Calculated properties

compound	symmetry	case	functional	remark	result
hexagonal SiC	P6_3mc, No. 186	wurtzite structure, in shear on (0001) along [1-100], other stresses relaxed	r²SCAN	-	true shear stress (at 21% shear strain) 29.7 GPa; true shear stress (at 24.5% shear strain) 32.8 GPa; true shear stress (at 28% shear strain) 35.3 GPa; true shear stress (at 31.5% shear strain) 36.7 GPa; true shear stress (at 33.2% shear strain) 36.6 GPa; true shear stress (at 35% shear strain) 33.9 GPa
Ge	Fd-3m, No. 227	ordered alloy with Zn on 1 of 16 Ge sites, neutral Ge15Zn cell of symmetry F-43m, in shear on (111) along [11-2], other stresses relaxed	RPBE	-	true shear stress (at 21% shear strain) 4.11 GPa; true shear stress (at 24.5% shear strain) 4.37 GPa; true shear stress (at 28% shear strain) 4.47 GPa; true shear stress (at 31.5% shear strain) 4.39 GPa; true shear stress (at 35% shear strain) 4.34 GPa
CoAl	Pm-3m	in shear on (110) along [001], other stresses relaxed	RPBE	-	true shear stress (at 1.4% shear strain) 1.90 GPa; true shear stress (at 3.5% shear strain) 4.69 GPa; true shear stress (at 7% shear strain) 9.04 GPa; true shear stress (at 10.5% shear strain) 12.8 GPa; true shear stress (at 14% shear strain) 15.9 GPa; true shear stress (at 17.5% shear strain) 18.0 GPa
NbAl3	I4/mmm	D022 structure, in shear on (001) along [010], other stresses relaxed	r²SCAN	-	true shear stress (at 1.4% shear strain) 1.62 GPa; true shear stress (at 3.5% shear strain) 4.03 GPa; true shear stress (at 7% shear strain) 7.88 GPa; true shear stress (at 10.5% shear strain) 11.4 GPa; true shear stress (at 14% shear strain) 14.5 GPa; true shear stress (at 17.5% shear strain) 17.0 GPa
orthorhombic IrSi	Pnma, No. 62	MnP-type structure, axes b < a < c, in shear on (001) along [010], other stresses relaxed	PBEsol	-	true shear stress (at 1.4% shear strain) 1.76 GPa; true shear stress (at 3.5% shear strain) 4.37 GPa; true shear stress (at 7% shear strain) 8.58 GPa; true shear stress (at 8.8% shear strain) 10.5 GPa; true shear stress (at 10.5% shear strain) 12.3 GPa; true shear stress (at 11.3% shear strain) 12.9 GPa
hexagonal InN	P6_3mc, No. 186	wurtzite structure, in shear on (0001) along [2-1-10], other stresses relaxed	r²SCAN	-	true shear stress (at 1.4% shear strain) 0.71 GPa; true shear stress (at 3.5% shear strain) 1.77 GPa; true shear stress (at 7% shear strain) 3.47 GPa; true shear stress (at 10.5% shear strain) 5.04 GPa; true shear stress (at 14% shear strain) 6.43 GPa; true shear stress (at 17.5% shear strain) 7.58 GPa
hexagonal WC	P-6m2, No. 187	WC-type structure, in shear on (10-11) along [-12-10], other stresses relaxed	RPBE	-	true shear stress (at 1.4% shear strain) 3.52 GPa; true shear stress (at 3.5% shear strain) 8.80 GPa; true shear stress (at 7% shear strain) 17.1 GPa; true shear stress (at 10.5% shear strain) 24.5 GPa; true shear stress (at 14% shear strain) 30.5 GPa; true shear stress (at 17.5% shear strain) 34.0 GPa
IrO2	P42/mnm	rutile-type structure, in shear on (010) along [001], other stresses relaxed	PBEsol	-	true shear stress (at 1.4% shear strain) 1.57 GPa; true shear stress (at 3.5% shear strain) 3.94 GPa; true shear stress (at 7% shear strain) 7.90 GPa; true shear stress (at 10.5% shear strain) 11.9 GPa; true shear stress (at 14% shear strain) 16.0 GPa; true shear stress (at 17.5% shear strain) 20.1 GPa
Si3N4	P31c	α-Si3N4-type structure, in shear on (0001) along [-12-10], other stresses relaxed	PBEsol	the indices depend on the axes' setting, which may be turned 180° about c from the usual one	true shear stress (at 1.4% shear strain) 1.70 GPa; true shear stress (at 3.5% shear strain) 4.23 GPa; true shear stress (at 7% shear strain) 8.41 GPa; true shear stress (at 10.5% shear strain) 12.5 GPa; true shear stress (at 14% shear strain) 16.5 GPa; true shear stress (at 17.5% shear strain) 20.2 GPa
hexagonal MoS2	P6_3/mmc, No. 194	2H polytype, in shear on (10-10) along [-12-10], other stresses relaxed	rev-vdW-DF2	-	true shear stress (at 1.4% shear strain) 1.16 GPa; true shear stress (at 3.5% shear strain) 2.88 GPa; true shear stress (at 7% shear strain) 5.53 GPa; true shear stress (at 10.5% shear strain) 7.75 GPa; true shear stress (at 14% shear strain) 9.36 GPa
AlN	P6_3mc, No. 186	ordered alloy with B on 1 of 8 Al sites, wurtzite structure, neutral Al7BN8 cell of symmetry P3m1, in shear on (10-10) along [-12-10], other stresses relaxed	RPBE	the structure may change to another form before the highest stress	true shear stress (at 16.5% shear strain) 13.1 GPa; true shear stress (at 20% shear strain) 14.4 GPa; true shear stress (at 21.8% shear strain) 14.7 GPa; true shear stress (at 23.5% shear strain) 14.5 GPa; true shear stress (at 23.9% shear strain) 14.3 GPa
hexagonal AuSn	P6_3/mmc, No. 194	NiAs-type structure, in shear on (10-10) along [-12-10], other stresses relaxed	r²SCAN	past the first instability in r2SCAN	true shear stress (at 31.5% shear strain) 3.24 GPa; true shear stress (at 33.2% shear strain) 3.18 GPa; true shear stress (at 35% shear strain) 2.98 GPa
cubic GaSb	F-43m, No. 216	in shear on (110) along [001], other stresses relaxed	PBEsol	-	true shear stress (at 1.4% shear strain) 0.56 GPa; true shear stress (at 3.5% shear strain) 1.38 GPa; true shear stress (at 7% shear strain) 2.71 GPa; true shear stress (at 10.5% shear strain) 3.96 GPa; true shear stress (at 14% shear strain) 5.07 GPa; true shear stress (at 17.5% shear strain) 6.20 GPa
ZrAl3	I4/mmm	D023 structure, in shear on (001) along [110], other stresses relaxed	r²SCAN	-	true shear stress (at 19.2% shear strain) 13.6 GPa; true shear stress (at 21% shear strain) 13.4 GPa; true shear stress (at 24.5% shear strain) 11.9 GPa
GaAs	F-43m, No. 216	ordered alloy with P on 1 of 8 As sites, neutral Ga8As7P cell of symmetry F-43m, in shear on (111) along [11-2], other stresses relaxed	r²SCAN	-	true shear stress (at 21% shear strain) 5.65 GPa; true shear stress (at 24.5% shear strain) 6.07 GPa; true shear stress (at 28% shear strain) 6.34 GPa; true shear stress (at 31.5% shear strain) 6.47 GPa; true shear stress (at 35% shear strain) 6.46 GPa; true shear stress (at 38.5% shear strain) 6.52 GPa
tetragonal RuO2	P4_2/mnm, No. 136	rutile-type structure, in shear on (001) along [010], other stresses relaxed	RPBE	-	true shear stress (at 36.8% shear strain) 32.6 GPa; true shear stress (at 37.6% shear strain) 32.1 GPa; true shear stress (at 38.5% shear strain) 29.7 GPa